DFT results

Task: estimate the r2SCAN with spin-orbit coupling result for In₇Te₁₀ [#155].
Answer: VBM spin splitting (r2SCAN) 9 meV, coefficient of the k-linear term in the valence-band-edge spin splitting calculated with r2SCAN 0.18 eV Å, r2SCAN Rashba fraction of the VBM spin texture 0.00 %, r2SCAN share of the spin texture along one axis near the VBM 36 % and overall single-axis fraction of the VBM spin texture (r2SCAN) 36 %

Task: estimate the learned potential, on a structure that it relaxed and DFT didn't result for the (101̄1) Ho₂Mn₂Co₁₅ surface [#166] (slab: large).
Answer: MLIP adsorption energy of H (MLIP-relaxed structure, no DFT relaxation) -0.71 eV, MLIP adsorption energy of S (MLIP-relaxed structure, no DFT relaxation) -2.968 eV and ΔE_H* − ΔE_S* (ML potential, geometry relaxed by the same potential and not by DFT) 2.26 eV

Task: estimate the r2SCAN meta-GGA result for MnBe₂Si [#119].
Answer: maximum on-site magnetic moment 1.94 μB, magnetic polarization J 0.00 T, modulus of the electron spin polarization P(EF) 0.00 % and ferromagnetic stabilization energy relative to the lowest competing magnetic order -102 meV per magnetic atom

Task: estimate the HSE06 hybrid DFT result for Ca₃PN [#221].
Answer: calculated Eg (direct) 1.63 eV, mass density 2.64 g cm⁻³ and energy relative to competing phases 27 meV per atom